According to ωB97X-D3(BJ), the reactant adduct in the vapor-phase protolysis step ReF6 + N2H4 → Re(NH2NH)F5 + HF (total electron spin 1/2) (remark: spin-contaminated) has a Re-F distance (bond that the reaction breaks) of 1.88 Å, a Re-F Mayer bond order (bond that the reaction breaks) of 0.95, a H-N distance (bond that the reaction breaks) of 1.02 Å, a H-N Mayer bond order (bond that the reaction breaks) of 0.94, a Re-N distance (bond that the reaction forms) of 2.24 Å and a Re-N Mayer bond order (bond that the reaction forms) of 0.68.